Crystal	Space group	Method	Remark	Mass density [g cm⁻³]
K2SnBi	Pbcm	r²SCAN+rVV10	-	4.63
GeNF	Cmc21, no. 36	r²SCAN+rVV10	elastically unstable	4.63
SrNiGa	P4/nmm	r2SCAN meta-GGA	-	5.17
Y8Ru	P-62m	r2SCAN meta-GGA	-	4.97
Ba2CaCrN4	Pmmn, no. 59	r2SCAN meta-GGA	elastically unstable	4.89
SrNiPdSn2	I-4m2, no. 119	r2SCAN meta-GGA	-	7.14
LiV6O13	C2/m	r²SCAN+U	-	3.84
orthorhombic Ta2NiSe5	-	r²SCAN+rVV10	-	7.65